Calculated properties

Calculations on the etch step (*CH2)SiF3 + HF(g) → *CH3 + SiF4(g) (HF breaking the last Si-C back bond) on (101)-oriented α-cristobalite SiO2 with 4.9 single surface silanol groups per square nanometer (in-plane cell area of 1.63 nm²) with r2SCAN+rVV10 (remark: this method missed its lab check on barriers) yield an Ea (from the adsorbed state) of 1.82 eV, a transition-state energy minus the sum of the isolated reactant energies of 1.22 eV and an Ea,rev (from adsorbed products) of 2.50 eV.